crystal  theory  remark  reaction energy relative to isolated adsorbed species, without coadsorbate interactions [eV]
reaction MoCp2Cl* + Al(CH3)3Cl* → Mo(CH3)Cp2Cl* + Al(CH3)2Cl* on Mo(110)  rev-vdW-DF2  this method puts whole depositions too far uphill; a pose with a barely broken bond is lower  -0.92